Within rev-vdW-DF2, a single Nb-for-W substitution 1.2 Å under the terminating Si plane of tetragonal WSi2(112) (remark: this method missed its lab check on pure metals) is found to have a substitutional energy of Nb at the W site (μ_Nb and μ_W from the pure solids) of -0.55 eV and an energy of segregation from the corresponding site 5.1 Å deep to this site (negative if favorable) of -0.21 eV.
Ga migration by the vacancy mechanism in CoSi2 [Fm-3m] (on Si's site, paired with a vacancy of Si) was studied in RPBE on r²SCAN geometries (remark: not checked against measurements; a structure wasn't relaxed in its final electronic state), where its solute–vacancy binding energy (positive = attractive) equals 0.10 eV.
Within transition-state theory on rev-vdW-DF2//r²SCAN+rVV10, the reaction SiCl4 → SiCl3* + Cl* (dissociative adsorption) on TiO2(101) (anatase), bare (simulation box cross-sectional area: 1.16 nm2) (remark: r2SCAN+rVV10 missed its lab check on barriers; a barrierless path may exist) is found to have a log10 k for the surface reaction of the adsorbed reactant (k in s⁻¹, 300 °C) of 9.9 and a log10 k for the surface reaction of the adsorbed reactant (k in s⁻¹, 400 °C) of 10.2.
Within DFT-PBEsol, the band of the antisymmetric Si-C stretch of CH3 bonded to Si (mixed with the rock of CH3 bonded to Si; 2 modes per cell) at the reacting site after the step O-H* + SiMe3(NMe2) → O-SiMe3* + HNMe2 on amorphous InGaZnO4 with 6.9 OH per nm² (1.2 nm² cell) (remark: not checked against measurements; one small patch, and a learned potential made the glass; the product may have lower forms) is found to have an integrated IR absorption intensity per cell, polarised along the surface normal of 0.5 km/mol.
An ordered monolayer of the carboxylic acid C11H5F17O2 (R-COOH → RCOO* + ½ H2, R = 1H,1H,2H,2H-perfluorodecyl) on bare Re(0001) surface (grafting density 2.54 molecules/nm², 1 per simulation cell) was studied in BEEF-vdW on rev-vdW-DF2 geometries (remark: not checked against measurements), where its reaction energy per molecule relative to the uncoated surface and gas-phase molecules (negative = favorable) equals -1.81 eV and its work function of the bare surface equals 5.24 eV.
Within RPBE//rev-vdW-DF2, CH* on Al/Cu-terminated θ-CuAl2(101) (slab area 1.41 × 10⁻¹⁴ cm² per cell) (remark: not checked against measurements) is found to have a mean reaction energy per adsorbate for forming the adlayer from CH4(g) and H2(g), at 0.7 nm⁻² of 2.06 eV and a mean reaction energy per adsorbate for forming the adlayer from CH4(g) and H2(g), at 2.1 nm⁻² of 1.97 eV.
Within DFT-r2SCAN, Mn substituting for Ti at the (131) twin boundary in C54 TiSi2 (1.37 solute atoms per nm², with a the shortest axis and c the longest) is found to have a minimum Mn-Si distance of 2.44 Å, a minimum Mn-Ti distance of 3.04 Å, a Bader charge on the manganese solute of 0.23 e and an extra boundary-normal displacement of the grains compared with the clean boundary (positive = expansion) of 0.03 Å.
a Si dangling bond (backed by three N) with added S near the interface of SiO2 on Si3N4 (6.8 Å into the amorphous Si3N4 from interface 1) was studied in HISS (remark: one site in one model; the site was built around H, so may be tight; a lower structure may be missing; the passivant also bonds to other atoms; not checked against measurements), where its E_bind of S (isolated-atom reference, positive = stable against loss of the atom), same charge +1 with and without the atom equals 2.07 eV, its E_bind of S (isolated-atom reference, positive = stable against loss of the atom), same charge -1 with and without the atom equals 4.50 eV, its binding energy of S relative to a free S atom (positive if bound), Fermi level at midgap of amorphous Si3N4 equals 2.07 eV and its energy gain on capture of a free S atom (positive if bound), Fermi level at the a-Si3N4 conduction band minimum equals 7.76 eV.
Within RPBE, Mg2 cluster on Cu(100) (best structure from the search, no reaction with the substrate) (remark: the same calculation in r2SCAN+rVV10 missed its lab check) is found to have an energy per atom to break the cluster up completely into isolated adatoms on the surface of 0.07 eV, an E_detach (one atom to an isolated adatom) of 0.15 eV, a formation energy per atom relative to the bulk metal of -0.08 eV and an energy released per atom on forming the adsorbed cluster from free gas-phase atoms (positive if exothermic) of 1.41 eV.
Within PBEsol on rescaled r²SCAN geometries, Br bound to the Al vacancy in ruthenium aluminide [Pm-3m, cubic] (remark: not checked against measurements; the small cell strains the interstitial, raising its energy; the lone vacancy reconstructs, with one Ru atom moved from its own site to a site of Al) is found to have a common logarithm of the vacancy content per matrix atom that puts half of the Br in Br–vacancy complexes at 100 °C of -90.5, a common logarithm of the vacancy content per matrix atom that puts half of the Br in Br–vacancy complexes at 400 °C of -50.0 and a common logarithm of the vacancy content per matrix atom that puts half of the Br in Br–vacancy complexes at 800 °C of -31.2.
Cu_Ga–N_As in cubic gallium arsenide (lowest-energy configuration for each charge state) was studied in DFT-HSE06, where its ΔE_form at ε_vol = -1.5% (hydrostatic), q = -1, EF at VBM equals -236 meV, its ΔE_form at ε_vol = +1.5% (hydrostatic), q = -1, EF at VBM equals 222 meV, its ΔEf at -2% biaxial strain in the (001) plane, lowest-energy defect orientation, q = -1, EF = E_VBM equals -527 meV, its ΔEf at +2% biaxial strain in the (001) plane, lowest-energy defect orientation, q = -1, EF = E_VBM equals 128 meV, its strain-induced shift in formation energy for the lowest-energy defect orientation, uniaxial stress along [110], -1% strain, q = -1, EF = E_VBM equals -204 meV and its strain-induced shift in formation energy for the lowest-energy defect orientation, uniaxial stress along [110], +1% strain, q = -1, EF = E_VBM equals 24 meV.
Within a mean-field microkinetic model on rev-vdW-DF2 (worse than guessing on published processes), thermal ALD of MoSi2 on Si-terminated hexagonal MoSi2(10-11) from MoOCl4, then SiH3N(CH3)2 (doses: 10 Pa for 2 s then 100 Pa for 10 s, with 5 s purges) (remark: this model missed its lab check; some by-products' volatility is assumed; saturation is unsure, as dense layers rebuild the surface; etching; that may be false, as this functional puts deposition too far uphill; the amount may depend on the film's assumed reach) is found to have a net growth per cycle of molybdenum at a deposition temperature of 400 °C of -0.22 atoms/nm² and a net growth per cycle of silicon at a deposition temperature of 400 °C of -0.43 atoms/nm².